Computed values

r2SCAN meta-GGA predicts that a Zn atom (neighbours O at 1.95, 2.03, 2.04, 2.09 and 2.30 Å; nearest metal Zn at 2.76 Å; 5.06 Å from the defect) at an O vacancy holding one H (charge 0; as H on metal; the missing O was bonded to 1 In, 1 Ga and 1 Zn; nearest metals Ga at 2.0 Å, In at 2.0 Å, Zn at 2.1 Å, Zn at 2.8 Å and Ga at 3.0 Å) in amorphous InGaZnO4 (cooled at 3 K/ps) (remark: not checked against measurements; a learned potential made the glass; it may ionize in a larger cell; the isotropic part lacks core polarization; this form is never the stable one in HSE06) has an isotropic ⁶⁷Zn hyperfine coupling of 30.6 MHz, a principal ⁶⁷Zn hyperfine value (smallest in size) of 29.5 MHz, a principal ⁶⁷Zn hyperfine value (middle in size) of 30.0 MHz and a principal ⁶⁷Zn hyperfine value (largest in size) of 32.2 MHz.